gallium mononitride (GaN), interstitial N, charge +2, spin 1/2, about C1 symmetry, nucleus: Ga with 4 N at 1.89 to 2.05 Å, 2.77 Å from the atom with the most spin by PBEsol on HSE06 geometries → e²qQ/h for ⁶⁹Ga 64.1 MHz, N↑ − N↓ in the atom's Voronoi cell 0.038 electrons
beta-gallium sesquioxide, interstitial O, charge -1, spin 1/2, about Ci symmetry, nucleus: Ga with 6 O at 1.93 to 2.15 Å, 2.53 Å from the atom with the most spin, mean of 2 alike by DD-PBE0 on HSE06 geometries (remark: this charge is never the stable one) → e²qQ/h for ⁶⁹Ga 20.4 MHz, N↑ − N↓ in the atom's Voronoi cell -0.005 electrons